## surface-hydroxylated m-ZrO2(-111) (4.5 OH_br/nm²), Zr atom (in C7H11NZr; bonded to N and 5 C, and to 3 O of the surface) of the adsorbed product of the step O-H* + O-Zr(C5H5)(NMe2)2* → (O)2Zr(C5H5)(NMe2)* + HNMe2 (earlier: ZrCp(NMe2)3 binds at O-H and loses NMe2 as HNMe2), surface coverage 0.75 nm⁻²
HSE06 ΔSCF on r2SCAN+rVV10 geometries results
remark: its lab check passed, but had no case like this; the product may have lower forms; less sure for a transition metal in a compound
XPS chemical shift of Zr 3d5/2 from the substrate component: -0.61 eV